Relaxed structures from a DFT study of these cases:
- an N vacancy with added 2 H near the interface of Al2O3 on GaN(0001)
- an N vacancy near the interface of Al2O3 on GaN(0001)

They can include metastable forms and reference structures, such as a clean host or a free molecule. Learned potentials proposed many of the starting structures, and made any amorphous part.

A periodic cell (Al52Ga75H6N74O79, charge -2, net moment 1 μB), relaxed in HSE06:
286
Lattice="11.4785 0 0 -0.4415 11.47 0 -0.3313 -0.3754 23.6772" pbc="T T T"
N 8.75 2.455 0.083
N 2.501 4.042 0.081
N 10.847 4.868 0.144
N 0.818 10.127 0.055
N 6.544 0.192 0.229
N 0.328 1.738 0.196
N 4.861 6.251 0.204
N 7.004 8.602 0.187
N 3.921 9.375 0.198
N 1.724 7.084 0.264
N 10.106 7.899 0.313
N 9.179 10.922 0.273
Ga 7.309 3.684 0.57
Ga 5.145 1.483 0.668
Ga 2.156 2.225 0.699
Ga 4.31 4.492 0.745
Ga 8.311 0.74 0.84
Ga 10.455 3.065 0.77
Ga 1.175 5.284 0.796
Ga 6.758 6.774 0.844
Ga 3.554 7.555 0.81
Ga 5.693 9.84 0.823
Ga 2.565 10.639 0.759
Ga 10.98 11.377 0.798
Ga 9.397 6.146 0.89
Ga 0.391 8.391 0.859
Ga 8.72 9.126 0.89
N 7.404 3.781 2.6
N 5.194 1.47 2.659
N 2.12 2.227 2.671
N 10.507 3.008 2.72
N 4.311 4.514 2.714
N 1.232 5.289 2.74
N 2.559 10.649 2.72
N 10.966 11.406 2.742
N 8.297 0.724 2.769
N 9.646 6.065 2.84
N 6.527 6.837 2.821
N 3.453 7.584 2.755
N 0.38 8.366 2.791
N 8.744 9.127 2.821
N 5.662 9.887 2.767
Ga 3.443 0.965 3.344
Ga 8.726 2.526 3.347
Ga 5.654 3.25 3.309
Ga 6.516 0.214 3.364
Ga 0.359 1.731 3.356
Ga 2.555 4.003 3.354
Ga 10.955 4.782 3.4
Ga 7.853 5.541 3.366
Ga 4.771 6.297 3.369
Ga 1.692 7.067 3.395
Ga 10.083 7.85 3.423
Ga 6.972 8.611 3.428
Ga 3.887 9.376 3.372
Ga 0.813 10.148 3.411
Ga 9.192 10.919 3.403
N 6.529 0.204 5.317
N 3.436 0.957 5.305
N 0.356 1.715 5.316
N 8.744 2.495 5.312
N 5.659 3.245 5.28
N 2.55 4.002 5.318
N 7.858 5.531 5.327
N 4.763 6.306 5.329
N 1.676 7.061 5.347
N 3.879 9.373 5.329
N 10.958 4.765 5.356
N 10.076 7.84 5.371
N 6.982 8.618 5.373
N 0.796 10.13 5.355
N 9.195 10.908 5.352
Ga 5.199 1.471 5.944
Ga 4.325 4.514 5.925
Ga 6.54 6.815 5.949
Ga -0.078 -0.06 5.996
Ga 8.297 0.708 5.96
Ga 2.113 2.222 5.971
Ga 10.515 2.982 5.977
Ga 7.415 3.758 5.955
Ga 1.238 5.278 5.992
Ga 9.623 6.044 5.966
Ga 3.442 7.584 5.958
Ga 0.362 8.342 5.997
Ga 8.757 9.121 5.991
Ga 5.644 9.893 5.966
Ga 2.559 10.649 5.975
N 8.3 0.685 7.919
N 5.185 1.465 7.896
N 2.105 2.212 7.936
N 10.524 2.964 7.941
N 7.42 3.752 7.908
N 4.323 4.521 7.875
N 9.617 6.035 7.924
N 6.549 6.829 7.901
N 3.435 7.586 7.91
N 8.773 9.109 7.942
N 5.64 9.899 7.916
N 2.543 10.641 7.927
N -0.067 -0.081 7.954
N 1.228 5.273 7.966
N 0.359 8.325 7.952
Ga 8.745 2.467 8.54
Ga 5.642 3.245 8.508
Ga 2.58 3.989 8.543
Ga 4.778 6.311 8.488
Ga 6.984 8.63 8.52
Ga 3.873 9.375 8.542
Ga 6.519 0.217 8.56
Ga 3.432 0.944 8.579
Ga 0.357 1.684 8.628
Ga 10.915 4.759 8.579
Ga 7.851 5.542 8.557
Ga 1.687 7.066 8.581
Ga 10.076 7.8 8.587
Ga 0.799 10.097 8.613
Ga 9.202 10.897 8.583
N 5.639 3.258 10.438
N 4.791 6.326 10.415
N 6.494 0.257 10.514
N 3.408 0.929 10.538
N 8.749 2.465 10.479
N 2.612 3.98 10.508
N 7.82 5.54 10.526
N 10.077 7.759 10.546
N 6.995 8.677 10.456
N 3.863 9.378 10.483
N 9.224 10.894 10.535
N 0.352 1.639 10.629
N 10.883 4.75 10.56
N 1.708 7.032 10.57
N 0.808 10.022 10.579
Ga 1.232 5.217 11.002
Ga 10.484 2.935 11.142
Ga 7.399 3.726 11.052
Ga 4.386 4.564 11.072
Ga 6.519 6.879 11.068
Ga 3.499 7.591 11.089
Ga 8.781 9.115 11.091
Ga 5.636 9.93 11.071
Ga 8.289 0.684 11.169
Ga 5.149 1.527 11.171
Ga 2.129 2.217 11.193
Ga 2.546 10.613 11.197
Ga 9.542 6.025 11.275
Ga 0.348 8.238 11.253
Ga -0.5 11.274 11.296
H 8.328 0.659 12.711
O 1.111 5.015 12.837
O 6.59 7.392 12.836
O 7.319 3.356 12.876
O 4.789 4.781 12.92
O 3.894 7.506 12.893
O 9.081 8.958 12.924
O 5.328 9.996 12.889
O 4.783 1.937 12.951
O 1.851 2.442 13.038
O 10.407 2.987 13.088
O 9.03 6.13 13.143
O -0.242 10.695 13.096
O 2.558 10.805 13.08
O 0.229 7.838 13.169
Al 5.61 3.299 13.746
Al 8.148 7.669 13.662
Al 0.53 3.57 13.784
Al 5.301 8.384 13.813
Al 8.731 2.883 13.88
Al 4.043 6.068 13.919
Al 0.845 6.362 13.937
Al 4.151 10.889 13.955
Al 10.58 9.187 14.064
Al 1.144 11.111 14.295
Al 2.876 2.369 14.505
O 8.674 1.317 14.761
O -0.278 5.215 14.824
O 2.438 6.191 14.756
Al 9.338 5.726 14.918
O 6.976 8.613 14.856
O 5.562 0.451 15.007
O 4.131 3.585 14.978
O 4.257 9.415 14.988
O 5.091 6.864 15.064
O 9.646 7.618 15.099
O 3.081 0.695 15.172
O 0.445 0.761 15.179
O 6.66 2.945 15.225
O 8.962 4.013 15.165
O 0.724 9.605 15.225
O 9.459 10.236 15.21
O 1.38 3.117 15.347
Al 10.169 0.487 15.362
Al 7.044 1.151 15.602
O 7.521 5.927 15.679
Al 7.984 9.622 15.935
Al 6.508 7.316 16.135
Al 7.454 4.199 16.29
Al 4.53 0.806 16.489
Al 2.43 6.468 16.509
Al 0.64 1.971 16.625
Al -0.144 5.053 16.624
O 7.278 11.071 16.555
Al 4.337 3.926 16.715
Al 4.081 9.135 16.679
O 10.354 1.428 16.831
O 2.594 8.195 16.838
O 9.739 5.81 16.919
O 0.749 6.494 16.888
Al 0.984 9.073 16.879
Al 9.632 7.599 17.016
O 7.983 8.263 17.076
O 6.163 1.39 17.219
O 3.785 2.316 17.201
O 5.912 4.461 17.358
O 3.211 5.166 17.387
O 5.342 8.044 17.365
O 10.769 8.904 17.408
O 0.002 3.543 17.498
O 3.996 10.737 17.46
O 8.533 3.793 17.745
Al 9.582 2.437 18.017
Al 7.163 0.309 18.089
O 1.528 1.393 18.113
O 1.549 9.844 18.454
Al 9.077 5.356 18.637
O 8.513 1.159 18.736
Al 3.217 2.274 18.881
O 9.716 7.203 18.947
Al 5.066 7.662 19.092
Al 10.283 9.3 19.094
Al 1.536 -0.039 19.2
Al 5.822 4.577 19.201
O 5.932 10.72 19.261
O -0.632 11.02 19.276
Al 0.294 3.485 19.408
O 2.108 3.674 19.352
O 10.708 4.97 19.409
Al 2.936 5.302 19.413
O 4.627 5.993 19.351
O 3.738 8.816 19.392
O 8.686 10.086 19.368
Al 4.099 10.642 19.366
O 10.575 2.184 19.496
O 4.727 3.157 19.54
O 1.691 6.634 19.46
O 3.373 0.575 19.571
O 7.514 5.232 19.563
Al 9.861 0.485 19.684
Al 1.941 8.443 19.651
Al -0.181 6.661 19.795
O 6.526 7.993 19.947
Al 7.131 9.594 19.901
O 0.112 8.485 20.036
O 1.555 -0.254 21.128
O 5.769 4.577 21.217
O 6.705 1.982 21.312
O 0.529 3.668 21.326
O 3.14 5.129 21.32
O 3.956 10.638 21.318
O 9.3 0.61 21.399
Al 5.201 2.848 21.448
Al 7.561 5.137 21.392
O 3.373 2.272 21.541
O 8.974 3.861 21.473
O 2.019 8.696 21.462
O 10.896 6.325 21.551
Al 3.14 0.46 21.68
O 8.239 6.847 21.671
O 4.753 7.686 21.685
O 7.294 9.631 21.652
O 10.092 9.287 21.75
Al 0.484 9.633 21.793
Al 8.32 2.144 21.869
Al 2.25 3.678 21.869
Al 10.583 4.554 21.939
Al 6.665 7.879 21.939
Al 4.668 5.887 21.993
Al 3.652 9.018 22.02
Al 8.768 10.45 22.135
Al 9.752 7.53 22.168
H 6.369 6.238 22.405
H 6.247 -0.214 22.887
H -0.028 1.339 22.855
H 1.375 6.738 22.923
H 7.289 4.358 23.005
N 5.205 2.848 23.616
N 3.079 0.52 23.651

A periodic cell (Al52Ga75H4N74O79, charge +3), relaxed in r2SCAN:
284
Lattice="11.4785 0 0 -0.4415 11.47 0 -0.3313 -0.3754 23.6772" pbc="T T T"
N 0.773 10.076 0.039
N 10.897 4.779 0.095
N 6.966 8.549 0.134
N 6.516 0.167 0.193
N 0.304 1.672 0.183
N 2.466 3.96 0.169
O 7.854 5.517 0.244
N 4.774 6.285 0.248
N 3.893 9.355 0.221
N 9.14 10.881 0.239
N 1.674 7.04 0.269
N 10.029 7.82 0.3
Ga 5.129 1.47 0.639
Ga 7.354 3.659 0.607
Ga 10.397 2.972 0.715
Ga 8.294 0.761 0.771
Ga 2.106 2.148 0.76
Ga 4.269 4.484 0.781
Ga 1.173 5.232 0.842
Ga 5.661 9.835 0.841
Ga 2.523 10.619 0.762
Ga 10.937 11.329 0.802
Ga 9.623 6.022 0.871
Ga 6.522 6.818 0.871
Ga 3.457 7.578 0.872
Ga 0.335 8.357 0.857
Ga 8.68 9.102 0.892
N 5.168 1.457 2.626
N 7.368 3.734 2.618
N 8.273 0.699 2.725
N 2.091 2.194 2.705
N 10.479 2.978 2.688
N 4.293 4.494 2.721
N 2.527 10.629 2.718
N 10.935 11.376 2.738
N 1.202 5.271 2.765
N 9.602 6.023 2.782
N 6.523 6.807 2.782
N 3.418 7.569 2.791
N 0.34 8.338 2.783
N 8.711 9.101 2.808
N 5.639 9.862 2.767
Ga 8.706 2.485 3.343
Ga 5.63 3.218 3.332
Ga 6.503 0.203 3.351
Ga 3.425 0.94 3.357
Ga 0.32 1.701 3.364
Ga 2.528 3.977 3.376
Ga 10.923 4.736 3.408
Ga 7.825 5.49 3.367
Ga 4.744 6.281 3.392
Ga 1.651 7.053 3.428
Ga 10.046 7.824 3.42
Ga 6.953 8.597 3.442
Ga 3.858 9.37 3.394
Ga 0.779 10.125 3.419
Ga 9.158 10.903 3.395
N 6.509 0.201 5.308
N 3.421 0.951 5.315
N 0.333 1.707 5.322
N 8.726 2.485 5.306
N 5.636 3.238 5.29
N 2.531 4 5.33
N 7.838 5.527 5.312
N 4.748 6.306 5.335
N 3.858 9.376 5.343
N 9.173 10.902 5.345
N 10.931 4.761 5.353
N 1.652 7.062 5.371
N 10.053 7.831 5.361
N 6.958 8.611 5.373
N 0.774 10.125 5.361
Ga 4.309 4.512 5.936
Ga 11.377 -0.067 6.003
Ga 8.278 0.701 5.96
Ga 5.184 1.463 5.957
Ga 2.092 2.215 5.973
Ga 10.491 2.974 5.977
Ga 7.4 3.75 5.952
Ga 1.214 5.276 6
Ga 9.599 6.042 5.97
Ga 6.526 6.812 5.96
Ga 3.423 7.589 5.976
Ga 0.335 8.346 6.015
Ga 8.738 9.119 5.994
Ga 5.624 9.895 5.975
Ga 2.534 10.646 5.99
N 8.29 0.697 7.921
N 5.178 1.474 7.916
N 2.093 2.224 7.943
N 10.51 2.976 7.939
N 7.414 3.765 7.903
N 4.315 4.535 7.884
N 9.602 6.054 7.919
N 6.541 6.841 7.904
N 3.424 7.61 7.932
N 8.76 9.128 7.945
N 5.624 9.912 7.93
N 2.524 10.657 7.947
N -0.081 -0.069 7.968
N 1.214 5.287 7.975
N 0.344 8.352 7.976
Ga 8.733 2.479 8.541
Ga 5.643 3.263 8.505
Ga 2.571 4.004 8.534
Ga 4.771 6.329 8.489
Ga 6.975 8.643 8.523
Ga 6.521 0.227 8.566
Ga 3.42 0.957 8.577
Ga 0.339 1.701 8.62
Ga 10.893 4.775 8.565
Ga 7.842 5.553 8.556
Ga 1.671 7.086 8.585
Ga 10.056 7.82 8.593
Ga 3.857 9.404 8.565
Ga 0.785 10.126 8.645
Ga 9.188 10.915 8.597
N 5.651 3.286 10.448
N 4.788 6.358 10.418
N 6.508 0.277 10.538
N 8.744 2.488 10.482
N 2.607 4.006 10.513
N 10.865 4.781 10.537
N 7.818 5.563 10.524
N 6.99 8.7 10.462
N 3.845 9.442 10.533
N 3.406 0.97 10.559
N 0.344 1.684 10.631
N 1.693 7.067 10.59
N 10.063 7.8 10.552
N 0.805 10.093 10.648
N 9.215 10.938 10.561
Ga 4.388 4.594 11.047
Ga 1.211 5.239 10.969
Ga 5.166 1.548 11.108
Ga 10.472 2.978 11.134
Ga 7.418 3.757 11.061
Ga 6.527 6.899 11.072
Ga 3.494 7.63 11.071
Ga 8.772 9.154 11.103
Ga 5.646 9.948 11.076
Ga 8.297 0.725 11.207
Ga 2.108 2.251 11.16
Ga 0.33 8.296 11.245
Ga -0.083 -0.125 11.337
Ga 9.537 6.057 11.266
Ga 2.54 10.689 11.264
H 8.357 0.777 12.761
O 1.04 4.979 12.802
O 6.653 7.396 12.845
O 4.817 2.005 12.93
O 7.382 3.385 12.906
O 4.8 4.794 12.911
O 3.955 7.569 12.86
O 9.077 9.064 12.949
O 5.408 9.999 12.923
O 1.922 2.355 13.101
O 10.459 2.962 13.085
O 9.076 6.172 13.13
O 0.229 7.986 13.157
O -0.281 10.892 13.191
O 2.611 11.133 13.274
Al 5.711 3.393 13.729
Al 0.622 3.485 13.725
Al 8.202 7.719 13.68
Al 4.051 6.111 13.839
Al 0.809 6.433 13.781
Al 5.38 8.343 13.813
Al 8.809 2.842 13.911
Al 4.227 10.75 13.987
Al 3.397 2.028 14.074
Al 10.533 9.324 14.091
Al 1.427 -0.122 14.435
O 2.409 6.257 14.579
O 4.181 3.405 14.934
O -0.26 5.602 14.879
Al 9.407 5.767 14.902
O 6.948 8.607 14.9
O 8.632 1.364 14.969
O 5.109 6.804 15.03
O 4.278 9.337 15.012
O 5.272 0.564 15.07
O 9.56 7.678 15.092
O 6.671 2.969 15.246
O 9.083 4.019 15.175
O 0.685 9.805 15.298
O 9.379 10.241 15.363
O 0.183 0.916 15.49
O 2.681 1.04 15.488
O 1.048 3.468 15.452
Al 6.911 1.17 15.67
O 7.579 5.91 15.723
Al 9.979 0.465 15.755
Al 7.866 9.629 16.043
Al 6.49 7.262 16.142
Al 7.532 4.193 16.282
Al 2.455 6.41 16.297
Al 0.018 4.748 16.441
Al 1.181 1.986 16.541
Al 4.452 3.84 16.611
O 7.083 11.081 16.647
Al 4.382 0.853 16.666
Al 4.014 9.067 16.693
O 2.464 8.123 16.767
Al 9.595 7.562 16.941
Al 0.998 9.205 16.909
O 9.909 5.799 16.954
O 3.519 5.26 17.088
O 7.942 8.219 17.134
O 6.062 1.453 17.289
O 1.174 5.753 17.294
O 3.747 2.412 17.425
O 5.977 4.388 17.353
O 5.275 7.966 17.359
O 10.868 8.697 17.418
O 3.897 10.691 17.443
O 9.721 0.901 17.478
O -0.166 3.265 17.522
O 8.55 3.785 17.755
Al 9.73 2.565 17.967
Al 7.091 0.456 18.239
O 1.447 1.439 18.276
O 1.602 9.84 18.491
Al 9.143 5.375 18.595
Al 2.636 5.393 18.696
O 9.685 7.193 19.045
Al 5.823 4.615 19.113
Al 5.01 7.559 19.078
Al 10.266 9.158 19.079
O 8.636 10.052 19.129
Al 1.522 -0.067 19.244
Al 3.342 2.336 19.183
O 5.857 10.701 19.239
O -0.612 10.88 19.194
Al 9.813 0.295 19.307
O 2.149 3.771 19.251
O 4.49 5.886 19.344
O 8.105 1.312 19.449
Al 0.336 3.41 19.387
O 10.739 4.911 19.43
O 3.72 8.741 19.402
Al 4.056 10.57 19.362
O 7.502 5.232 19.524
O 3.418 0.544 19.578
O 10.362 2.249 19.65
O 1.696 6.623 19.595
Al 1.935 8.416 19.7
O 4.974 3.15 19.826
Al -0.175 6.622 19.823
Al 7.102 9.573 19.763
O 6.464 7.985 19.929
O 0.125 8.457 20.073
Al 8.964 2.084 20.923
O 1.54 -0.326 21.118
O 9.613 0.453 21.248
O 0.506 3.596 21.297
Al 7.645 5.173 21.307
O 3.951 10.579 21.333
O 3.168 2.21 21.403
O 8.935 3.871 21.405
O 2.023 8.636 21.51
O 7.304 9.7 21.533
Al 4.749 3.341 21.631
O 3.416 4.684 21.641
O 5.93 4.855 21.584
O 10.781 6.292 21.554
Al 3.112 0.388 21.678
O 8.024 6.851 21.746
O 4.811 7.64 21.743
O 10.025 9.189 21.706
Al 0.445 9.555 21.776
Al 10.591 4.534 21.909
Al 6.635 8.052 21.878
Al 2.119 3.56 22.001
Al 4.541 5.929 22.084
Al 3.641 8.986 22.06
Al 8.808 10.445 22.097
Al 9.632 7.491 22.157
H -0.03 1.231 22.84
H 6.205 -0.284 22.851
H 1.335 6.716 22.927
N 5.215 2.879 23.514
N 3.059 0.506 23.636
N 8.369 2.083 23.631

A periodic cell (Al52Ga75H4N74O79, charge -3), relaxed in r2SCAN:
284
Lattice="11.4785 0 0 -0.4415 11.47 0 -0.3313 -0.3754 23.6772" pbc="T T T"
N 5.553 3.144 0.081
N 2.525 4.005 0.067
N 4.78 6.197 0.079
N 7.048 8.505 0.148
N 0.854 10.149 0.059
N 0.331 1.727 0.225
N 8.714 2.526 0.155
N 10.929 4.844 0.181
N 3.95 9.367 0.191
N 6.568 0.139 0.273
Ga 6.952 6.365 0.266
N 1.746 7.076 0.269
N 10.184 7.956 0.295
N 9.177 10.93 0.309
Ga 5.166 1.407 0.738
Ga 2.17 2.208 0.705
Ga 7.297 3.888 0.749
Ga 10.458 3.066 0.8
Ga 4.326 4.483 0.752
Ga 1.231 5.264 0.799
Ga 9.486 6.152 0.825
Ga 3.599 7.524 0.767
Ga 5.754 9.741 0.813
Ga 2.599 10.628 0.757
Ga 10.987 11.361 0.811
Ga 8.314 0.77 0.871
Ga 0.444 8.402 0.854
Ga 8.722 9.076 0.879
N 5.218 1.419 2.715
N 2.148 2.199 2.689
N 4.342 4.475 2.726
N 3.497 7.548 2.736
N 2.59 10.621 2.728
N 8.326 0.692 2.806
N 10.535 2.98 2.757
N 7.438 3.707 2.772
N 1.274 5.26 2.753
N 9.686 6.036 2.823
N 6.59 6.766 2.771
N 0.423 8.341 2.798
N 8.779 9.092 2.821
N 5.7 9.838 2.769
N 10.995 11.38 2.763
Ga 4.855 6.27 3.317
Ga 6.551 0.158 3.376
Ga 3.463 0.931 3.363
Ga 0.386 1.706 3.366
Ga 8.763 2.481 3.405
Ga 5.677 3.21 3.351
Ga 2.592 3.979 3.362
Ga 10.985 4.764 3.399
Ga 7.881 5.519 3.354
Ga 1.74 7.04 3.381
Ga 10.116 7.814 3.401
Ga 7.004 8.513 3.369
Ga 3.925 9.335 3.353
Ga 0.843 10.12 3.412
Ga 9.214 10.876 3.398
N 6.555 0.172 5.337
N 3.456 0.929 5.328
N 0.386 1.688 5.337
N 5.673 3.213 5.326
N 2.575 3.973 5.335
N 4.791 6.276 5.321
N 1.705 7.033 5.348
N 3.903 9.346 5.326
N 8.786 2.455 5.372
N 10.989 4.737 5.373
N 7.898 5.504 5.35
N 10.107 7.812 5.367
N 7.01 8.586 5.357
N 0.824 10.106 5.366
N 9.224 10.877 5.362
Ga 4.349 4.497 5.93
Ga 6.569 6.786 5.926
Ga 3.476 7.552 5.942
Ga -0.053 -0.087 5.998
Ga 8.325 0.67 5.973
Ga 5.223 1.437 5.957
Ga 2.139 2.196 5.985
Ga 10.55 2.956 5.999
Ga 7.445 3.733 5.954
Ga 1.266 5.254 5.993
Ga 9.651 6.019 5.964
Ga 0.388 8.314 5.985
Ga 8.778 9.085 5.973
Ga 5.676 9.852 5.951
Ga 2.587 10.618 5.978
N 8.321 0.659 7.934
N 5.205 1.439 7.912
N 7.445 3.728 7.919
N 4.34 4.5 7.886
N 9.642 6.014 7.93
N 6.569 6.806 7.896
N 3.455 7.563 7.902
N 0.381 8.304 7.947
N 8.794 9.085 7.936
N 5.66 9.871 7.91
N 2.566 10.622 7.936
N -0.045 -0.096 7.965
N 2.127 2.192 7.954
N 10.553 2.94 7.972
N 1.251 5.249 7.978
Ga 5.665 3.226 8.507
Ga 4.799 6.292 8.484
Ga 7.004 8.605 8.511
Ga 3.895 9.347 8.535
Ga 6.539 0.187 8.559
Ga 3.453 0.926 8.596
Ga 8.765 2.443 8.551
Ga 2.602 3.967 8.56
Ga 10.935 4.743 8.586
Ga 7.871 5.523 8.55
Ga 1.709 7.048 8.576
Ga 10.096 7.783 8.582
Ga 0.817 10.075 8.606
Ga 9.222 10.871 8.582
Ga 0.387 1.663 8.653
N 5.657 3.247 10.435
N 4.8 6.312 10.41
N 7.006 8.66 10.449
N 6.512 0.234 10.508
N 8.763 2.444 10.496
N 2.624 3.961 10.529
N 7.835 5.53 10.52
N 10.091 7.752 10.539
N 3.874 9.353 10.475
N 9.238 10.879 10.53
N 3.427 0.922 10.556
N 10.896 4.738 10.566
N 1.715 7.021 10.563
N 0.814 10.012 10.569
N 0.384 1.634 10.664
Ga 1.247 5.208 11.008
Ga 7.413 3.719 11.057
Ga 4.402 4.551 11.075
Ga 6.527 6.863 11.067
Ga 3.507 7.569 11.097
Ga 8.788 9.101 11.093
Ga 5.645 9.911 11.072
Ga 8.301 0.657 11.181
Ga 5.185 1.512 11.176
Ga 10.498 2.923 11.154
Ga 0.359 8.234 11.249
Ga 2.557 10.594 11.179
Ga 2.165 2.207 11.272
Ga 9.553 6.022 11.271
Ga -0.493 11.263 11.295
H 8.327 0.594 12.714
O 1.115 5.029 12.84
O 6.562 7.387 12.829
O 4.866 1.912 12.948
O 7.331 3.391 12.882
O 4.778 4.77 12.914
O 3.858 7.461 12.902
O 9.054 8.949 12.923
O 5.295 9.989 12.878
O 2.525 10.782 13.04
O 1.896 2.475 13.125
O 10.412 2.997 13.093
O 9.043 6.145 13.117
O -0.274 10.705 13.089
O 0.228 7.857 13.152
Al 8.107 7.663 13.673
Al 5.592 3.316 13.771
Al 0.527 3.593 13.802
Al 5.253 8.374 13.812
Al 8.729 2.906 13.887
Al 0.834 6.385 13.932
Al 4.108 10.911 13.934
Al 4.012 6.018 13.964
Al 10.548 9.186 14.077
Al 1.12 11.144 14.274
O 8.642 1.33 14.739
Al 2.843 2.432 14.703
O -0.292 5.233 14.812
O 2.397 6.212 14.779
O 6.938 8.639 14.847
Al 9.346 5.754 14.891
O 5.549 0.443 15.002
O 4.142 3.676 15.038
O 4.198 9.422 14.963
O 3.052 0.649 15.102
O 5.07 6.875 15.056
O 9.689 7.644 15.086
O 0.386 0.797 15.158
O 6.671 2.971 15.229
O 8.988 4.028 15.173
O 0.687 9.647 15.221
O 9.402 10.241 15.202
Al 10.115 0.486 15.355
O 1.307 3.159 15.414
O 7.538 5.982 15.522
Al 7.012 1.184 15.599
Al 7.923 9.647 15.95
Al 6.487 7.309 16.123
Al 7.463 4.267 16.256
Al 4.491 0.77 16.454
Al 2.348 6.499 16.532
Al 0.523 1.972 16.628
Al -0.214 5.042 16.624
O 7.234 11.116 16.569
Al 4.035 9.132 16.655
O 2.525 8.228 16.834
O 10.267 1.386 16.852
Al 4.363 3.924 16.912
O 9.677 5.836 16.905
O 0.671 6.481 16.915
Al 0.952 9.169 16.895
O 3.618 2.254 16.988
Al 9.646 7.634 17.014
O 7.968 8.252 17.049
O 6.078 1.441 17.22
O 5.979 4.651 17.287
O 5.316 8.072 17.335
O 3.171 5.228 17.373
O 10.74 8.979 17.415
O 3.954 10.733 17.433
O -0.162 3.522 17.5
O 8.478 3.834 17.753
Al 9.548 2.483 18.018
Al 7.11 0.38 18.096
O 1.447 1.364 18.058
O 1.534 9.889 18.473
Al 9.024 5.416 18.645
Al 3.026 2.292 18.689
O 8.45 1.224 18.759
O 4.373 3.581 18.919
O 9.722 7.249 18.922
Al 5.061 7.736 19.077
Al 10.244 9.319 19.128
Al 1.498 -0.015 19.225
Al 5.801 4.684 19.17
O 1.95 3.64 19.301
Al 2.994 5.195 19.323
O 8.642 10.149 19.344
Al 4.047 10.689 19.346
O 5.875 10.801 19.258
O -0.666 11.048 19.328
O 10.631 4.996 19.427
O 4.641 6.09 19.396
O 1.695 6.619 19.437
O 3.715 8.858 19.375
O 3.35 0.665 19.508
O 10.512 2.205 19.526
Al 0.19 3.521 19.477
O 7.474 5.324 19.579
Al 9.803 0.513 19.703
Al 1.935 8.427 19.65
Al -0.17 6.67 19.793
O 6.515 8.103 19.907
Al 7.087 9.704 19.927
O 0.108 8.496 20.032
O 1.578 -0.192 21.134
O 5.694 4.409 21.137
O 3.105 5.109 21.232
O 3.938 10.669 21.286
O 9.28 0.668 21.435
O 6.679 1.907 21.387
O 0.482 3.686 21.356
Al 7.493 5.343 21.429
O 3.496 2.326 21.525
O 8.28 7.053 21.532
O 2.026 8.727 21.457
O 8.84 3.977 21.62
O 10.896 6.346 21.557
Al 3.175 0.512 21.685
O 4.785 7.696 21.678
O 10.107 9.384 21.73
O 7.255 9.732 21.669
Al 0.503 9.687 21.804
Al 5.287 2.796 21.879
Al 2.248 3.686 21.852
Al 4.647 5.863 21.889
Al 6.682 7.923 21.916
Al 8.286 2.188 21.952
Al 10.542 4.596 22
Al 3.671 9.032 22.01
Al 9.789 7.608 22.155
Al 8.754 10.503 22.172
H 6.278 -0.242 22.929
H -0.032 1.337 22.881
H 1.388 6.718 22.925
N 3.099 0.515 23.654
